Within r2SCAN, the (110) surface of Y3AgZn2 [P4/mmm] (7.5 Å film) is found to have a mean distance to the nearest neighbour of 3.033 Å, a distance between the film's outermost nuclei of 5.060 Å and a shortest distance between two atoms of 2.974 Å.
Within r2SCAN, rhombohedral CsRhSe2 (11-20) [R3m] (7.8 Å film) is found to have a mean distance to the nearest neighbour of 2.685 Å, a distance between the film's outermost nuclei of 7.427 Å and a shortest distance between two atoms of 2.364 Å.
Within r²SCAN+D3(BJ), an ultrathin sheet of monoclinic TaSnSe4 [C2/m] (2 layers) is found to have a mean distance to the nearest neighbour of 2.602 Å, a height between the outermost atoms of 9.178 Å and a mean spacing of the layers of 6.072 Å.
The (100) surface of Co3PtPd2 [C2/m] (16.4 Å film) was studied in r2SCAN, where its mean distance to the nearest neighbour equals 2.527 Å, its distance between the film's outermost nuclei equals 14.67 Å and its shortest distance between two atoms equals 2.441 Å.